Q: What does r²SCAN+rVV10 give for MnTe (10-12) covered by Al (111) (remark: this method failed a lab check: work of separation)?
A: The work of separation W<sub>sep</sub> is 0.753 J m⁻².

Task: estimate the r²SCAN+rVV10 result for FeAl<sub>6</sub> (001) covered by Mg (0001).
Answer: work of separation W<sub>sep</sub> 1.53 J m⁻², shortest film–substrate distance 2.62 angstrom and work function of Mg minus that of FeAl<sub>6</sub> -0.602 eV

Task: estimate the r²SCAN+rVV10 result for I4/mmm Ba2SnO4(001) on F-43m GaP(110).
Answer: work of separation W<sub>sep</sub> 0.511 J m⁻², shortest film–substrate distance 1.80 angstrom and interface dipole potential -2.22 eV

Task: estimate the r²SCAN+rVV10 result for BaMoO<sub>4</sub> (101) covered by InSe (0001) [P6<sub>3</sub>/mmc].
Answer: work of separation W<sub>sep</sub> 0.227 J m⁻², shortest film–substrate distance 3.09 angstrom and interface dipole potential 0.293 eV

Task: estimate the r²SCAN+rVV10 result for CaF<sub>2</sub> (111) covered by AgAlSe<sub>2</sub> (110).
Answer: work of separation W<sub>sep</sub> 0.620 J m⁻², shortest film–substrate distance 1.72 angstrom and interface dipole potential 1.16 eV

Task: estimate the r²SCAN+rVV10 result for CdTe (100) covered by LaSb (100) (remark: this method failed a lab check: work of separation).
Answer: work of separation W<sub>sep</sub> 0.849 J m⁻²

Q: What does r²SCAN+rVV10 give for the Pt (001)/rhombohedral perovskite-structured LaAlO<sub>3</sub> (11−20) interface (remark: this method failed a lab check: a work of adhesion's change between two substrates)?
A: The work of separation W<sub>sep</sub> is 1.44 J m⁻², the W<sub>adh</sub> (upper limit 2 × metal surface energy) is 1.44 J m⁻² and the Young contact angle θ<sub>Y</sub> is 115 degrees.

Q: What does r²SCAN+rVV10 give for CoAl (110) covered by Ag (110), coincidence cell 2?
A: The work of separation W<sub>sep</sub> is 2.48 J m⁻², the shortest film–substrate distance is 2.57 angstrom and the work function of Ag minus that of CoAl is -0.713 eV.

Task: estimate the r²SCAN+rVV10 result for Cu (110) covered by FeAl<sub>6</sub> (001), coincidence cell 3.
Answer: work of separation W<sub>sep</sub> 3.24 J m⁻², shortest film–substrate distance 2.32 angstrom and work function of FeAl<sub>6</sub> minus that of Cu -0.0919 eV

Q: What does r²SCAN+rVV10 give for Fm-3m Al(111) on Pm-3n Cr3Si(111), fit 4?
A: The work of separation W<sub>sep</sub> is 3.94 J m⁻², the shortest film–substrate distance is 2.45 angstrom and the work function of Al minus that of Cr<sub>3</sub>Si is -0.138 eV.

Q: What does r²SCAN+rVV10 give for Ge (110) covered by AlP (110), coincidence cell 3?
A: The work of separation W<sub>sep</sub> is 1.70 J m⁻², the shortest film–substrate distance is 2.39 angstrom and the interface dipole potential is 0.0564 eV.

Q: What does r²SCAN+rVV10 give for WSe<sub>2</sub> (0001) covered by NaH (100)?
A: The work of separation W<sub>sep</sub> is 0.241 J m⁻², the shortest film–substrate distance is 3.17 angstrom and the interface dipole potential is -0.444 eV.

Q: What does r²SCAN+rVV10 give for the Ni (001)/ZrO<sub>2</sub> (−111) (baddeleyite type) interface (remark: this method failed a lab check: a work of adhesion's change between two substrates)?
A: The work of separation W<sub>sep</sub> is 1.63 J m⁻², the W<sub>adh</sub> (upper limit 2 × metal surface energy) is 1.63 J m⁻² and the Young contact angle θ<sub>Y</sub> is 116 degrees.
When Ni on ZrO2 is measured, the work of adhesion is 0.9 J/m² (liquid metal).

Q: What does r²SCAN+rVV10 give for the In (101)/SiO<sub>2</sub> (110) (rutile type) interface (remark: this method failed a lab check: a work of adhesion's change between two substrates)?
A: The work of separation W<sub>sep</sub> is 0.580 J m⁻², the W<sub>adh</sub> (upper limit 2 × metal surface energy) is 0.583 J m⁻² and the Young contact angle θ<sub>Y</sub> is 82.6 degrees.
In experiments on In on SiO2, the work of adhesion is 0.208 J/m² (429 K, liquid metal, in ultrahigh vacuum, sessile drop).

Task: estimate the r²SCAN+rVV10 result for P4/nmm NaMgAs(001) on F-43m ZnSe(110).
Answer: work of separation W<sub>sep</sub> 0.236 J m⁻², shortest film–substrate distance 2.91 angstrom and interface dipole potential -0.650 eV

Q: What does r²SCAN+rVV10 give for a two-layer SiTe<sub>2</sub> slab (remark: this method failed a lab check: work of separation)?
A: The ideal work of separation is 0.297 J m⁻².

Task: estimate the r²SCAN+rVV10 result for R-3m NaHoS2(0001) on I-42d CuInS2(101).
Answer: work of separation W<sub>sep</sub> 0.270 J m⁻², shortest film–substrate distance 2.79 angstrom and interface dipole potential -1.33 eV

Q: What does r²SCAN+rVV10 give for cubic ZnS (100) covered by Ta<sub>4</sub>AlC<sub>3</sub> (0001), coincidence cell 2 (remark: this method failed a lab check: work of separation)?
A: The work of separation W<sub>sep</sub> is 2.67 J m⁻².

Q: What does r²SCAN+rVV10 give for Mg<sub>2</sub>Sn (110) covered by SrTe (100), coincidence cell 2?
A: The work of separation W<sub>sep</sub> is 0.424 J m⁻², the shortest film–substrate distance is 2.96 angstrom and the interface dipole potential is -0.765 eV.

Q: What does r²SCAN+rVV10 give for Ge<sub>2</sub>Sb<sub>2</sub>Te<sub>5</sub> (0001) covered by SnSe (010) [Cmcm]?
A: The work of separation W<sub>sep</sub> is 0.339 J m⁻², the shortest film–substrate distance is 3.44 angstrom and the interface dipole potential is 0.0129 eV.

Q: What does r²SCAN+rVV10 give for K<sub>2</sub>Se<sub>3</sub> (100) covered by ZnTe (110)?
A: The work of separation W<sub>sep</sub> is 0.550 J m⁻², the shortest film–substrate distance is 2.48 angstrom and the interface dipole potential is 0.691 eV.

Q: What does r²SCAN+rVV10 give for SrZnO<sub>2</sub> (001) covered by Fe (111) (remark: this method failed a lab check: work of separation)?
A: The work of separation W<sub>sep</sub> is 1.83 J m⁻².

Q: What does r²SCAN+rVV10 give for I4/mmm BaO2(110) on I-42m NiSi3P4(100), fit 2?
A: The work of separation W<sub>sep</sub> is 0.0586 J m⁻², the shortest film–substrate distance is 3.23 angstrom and the interface dipole potential is -1.60 eV.

Task: estimate the r²SCAN+rVV10 result for K<sub>2</sub>S<sub>3</sub> (100) covered by Co<sub>2</sub>Si (001) (remark: this method failed a lab check: work of separation).
Answer: work of separation W<sub>sep</sub> 2.60 J m⁻²